Calculated properties

r²SCAN+rVV10 run on clean C54-TiSi2(001), Mo atom (bonded to 2 O and 2 Cl, and to 2 Si and Ti of the surface) of intact adsorbed MoO2Cl2, adsorbate coverage of 0.64 per nm² (remark: the thin slab distorts; the surface is metastable, as it has a lower form; partly dissociated, with a bond stretched by over 18%; at best metastable, as a reacted form is lower) finished: shortest bond length Mo-O = 1.86 Å, longest bond length Mo-O = 2.13 Å, shortest bond length Mo-Cl = 2.47 Å, longest bond length Mo-Cl = 2.68 Å, shortest bond length Mo-Si (to the surface) = 2.35 Å, longest bond length Mo-Si (to the surface) = 2.43 Å
r²SCAN on r²SCAN+rVV10 geometries run on unsupported (101) nanosheet comprising 5 cationic layers of t-HfO2 (P42/nmc), indexed with a = 3.6 Å, b = 3.6 Å, c = 5.2 Å, 4 × (O → 2 F) per 45 Å² surface cell on each side (remark: not checked against measurements; it may have no barrier to the lower form; only metastable) finished: surface energy (mean of both faces, relative to the crystal and free HF and H2O at 0 K) = -1.14 J/m2, energy relative to the bulk monoclinic (P21/c) phase and free HF and H2O at 0 K = -169.6 meV per cation, energy change from the bare film (per O replaced by 2 F, taking up HF and giving off H2O, negative if favorable) = -1.711 eV, magnitude of the difference between its faces' vacuum levels = 0.00 eV